Simulation summary

Within r²SCAN, La6Ge3N2 (space group I4/mmm) is found to have a net spin moment of 0.00 μB per atom.
CaMg4Ag2 (space group P42/mnm) was studied in r²SCAN, where its net spin moment equals 0.00 μB per atom.
HfGe2O6 (space group C2/c) was studied in r²SCAN+rVV10, where its net spin moment equals 0.00 μB per atom.
Ba5Zn3Ga2Pb (space group P-6m2, hexagonal) was studied in r²SCAN, where its net spin moment equals 0.00 μB per atom.
Within r²SCAN+rVV10, In2Bi (space group P63/mmc) is found to have a net spin moment of 0.00 μB per atom.
Pb2CdTeO6 (space group C2/c, monoclinic) was studied in r²SCAN, where its net spin moment equals 0.00 μB per atom.
Within r²SCAN+rVV10, Li8Pr7Ge10 (space group Cmmm, orthorhombic) (remark: 4f moments left out) is found to have a net spin moment of 0.00 μB per atom.
Ag8Au3 (space group C2/m) was studied in r²SCAN, where its net spin moment equals 0.00 μB per atom.
PbAs2O6 (space group P-31m, trigonal) was studied in r²SCAN, where its net spin moment equals 0.00 μB per atom.
Hf6Sn2O (space group P4/mnc, tetragonal) was studied in r²SCAN, where its net spin moment equals 0.00 μB per atom.
In2SeS (space group P-6m2) was studied in r²SCAN+rVV10, where its net spin moment equals 0.00 μB per atom.
NbMo2C2 (space group R-3m, rhombohedral) was studied in r²SCAN, where its net spin moment equals 0.00 μB per atom.
Dy4MgS7 (space group Cm, monoclinic) was studied in r²SCAN+rVV10 (remark: 4f moments left out), where its net spin moment equals 0.00 μB per atom.
Within r²SCAN, Rh2Se3 (space group Pbcn, orthorhombic) is found to have a net spin moment of 0.00 μB per atom.
NaAcS2 (space group R-3m, rhombohedral) was studied in HSE06, where its net spin moment equals 0.00 μB per atom.
CaZrGeO5 (space group P-1, triclinic) was studied in r²SCAN, where its net spin moment equals 0.00 μB per atom.
Within r²SCAN+rVV10, dolomite calcium magnesium carbonate (space group R-3, rhombohedral) is found to have a net spin moment of 0.00 μB per atom.
Within HSE06, Mg4TeS3 (space group Pm-3m) is found to have a net spin moment of 0.00 μB per atom.
Within r²SCAN+rVV10, NaBaSi (space group Cmcm) is found to have a net spin moment of 0.00 μB per atom.
Within r²SCAN+rVV10, Cu2ZnGeSe2S2 (space group Pmn21, orthorhombic) is found to have a net spin moment of 0.00 μB per atom.
Within r²SCAN, YZrNi2 (space group P21/m, monoclinic) is found to have a net spin moment of 0.00 μB per atom.
Within HSEsol, BaSrO2 (space group R-3m, rhombohedral) is found to have a net spin moment of 0.00 μB per atom.
Within r²SCAN+U+rVV10, LuWO4 (space group P2/c) is found to have a net spin moment of 0.00 μB per atom.
NaPb2BiO6 (space group R3, rhombohedral) was studied in r²SCAN, where its net spin moment equals 0.00 μB per atom.
Within r²SCAN0, HfMoO4 (space group Cmmm) (remark: the magnetic order is undecided) is found to have a net spin moment of 0.33 μB per atom.
Li6TaNbTe8 (space group P-4m2, tetragonal) was studied in r²SCAN, where its net spin moment equals 0.00 μB per atom.
Within r²SCAN, Al8SiO14 (space group Cm, monoclinic) is found to have a net spin moment of 0.00 μB per atom.
Within r²SCAN, Sc4Zn (space group C2/m, monoclinic) is found to have a net spin moment of 0.00 μB per atom.
Within r²SCAN+rVV10, La3BiS6 (space group R-3, rhombohedral) is found to have a net spin moment of 0.00 μB per atom.
TaCo5 (space group Cmmm, orthorhombic) was studied in r²SCAN+rVV10, where its net spin moment equals 1.07 μB per atom.
Lu2Co12P7 (space group P-6, hexagonal) was studied in r²SCAN, where its net spin moment equals 0.30 μB per atom. Experimentally, Lu2Co12P7 (P-6) has a saturation moment per atom of 0.19 μB.
Within r²SCAN, In2Ta3S6 (space group P-62m, hexagonal) is found to have a net spin moment of 0.00 μB per atom.